SnO2 (P42/mnm, no. 136), rutile-type structure, uniaxial tension along [100], other stresses relaxed; r2SCAN meta-GGA (remark: this method missed its lab check; in r2SCAN an instability sets in before the peak); ideal tensile strength σ_ideal at the first Cauchy stress maximum 26.7 GPa; σ_ideal/E 0.214
RhSi (P213), B20 structure, in tension along [111], other stresses relaxed; r2SCAN meta-GGA (remark: this method missed its lab check); ideal tensile strength σ_ideal at the first Cauchy stress maximum 19.6 GPa; σ_ideal/E 0.072